Simulation summary

compound, space group, case, method, result
Ru2As3Bi, "Pm, monoclinic", -, HSE12, computed minimum direct energy gap 1.280 eV; median optical transition energy 3.841 eV
Ag2SiSe3, Cc, -, B1WC, computed minimum direct energy gap 2.128 eV
C4HN5, "P2_1/c, monoclinic", pressure: 2 GPa, r²SCAN+D3(BJ), computed minimum direct energy gap 4.047 eV
CsLaSn2O6, "P4/mmm, tetragonal", -, PBE0@PBE, computed minimum direct energy gap 3.642 eV
LiCuGa2Se2S2, "C2, monoclinic", -, PBEsol, computed minimum direct energy gap 1.220 eV
ordered Cd0.5Zn0.5Se0.75Te0.25, "C2, monoclinic", -0.5% equibiaxial strain in (001), evGW0@r²SCAN, computed minimum direct energy gap 1.851 eV
Cs2HgTe2, C2/m, -, MN12-SX, computed minimum direct energy gap 1.836 eV
ordered MgSb0.5As1.5, "Cmc2_1, orthorhombic", pressure: 2 GPa, WC, computed minimum direct energy gap 0.752 eV
Rb2KI3Br6, "C2/m, monoclinic", -, r2SCAN, computed minimum direct energy gap 2.050 eV
Cs4CdSc2Cl12, "R-3m, rhombohedral", sheared by +3.38% between the [11-20] and [1-100] axes, HSE06, computed minimum direct energy gap 4.993 eV; strain energy 1.230 meV atom⁻¹; shearing stress 0.369 GPa
Rb3TlNa2Li2Te4, "Fmm2, orthorhombic", -, HSE06, computed minimum direct energy gap 2.755 eV; direction-averaged hole mass mh (harmonic mean) 0.958 m_e
2H-tungsten telluride, -, "ε_[11-20] = -1.5%, uniaxial", LDA, computed minimum direct energy gap 1.012 eV